With HSE06, we obtain for triclinic BaBr3 [P-1] a computed minimum direct band gap of 3.047 eV.

Calculations on orthorhombic Zr4N4At3Br [Fmm2] with optB86b-vdW yield a computed minimum direct band gap of 0.872 eV.

With PBEsol, we obtain for trigonal K3F2Cl [P-3m1] a computed minimum direct band gap of 4.776 eV.

Calculations on LiSrAs [P4/nmm] with SCAN yield a computed minimum direct band gap of 1.203 eV.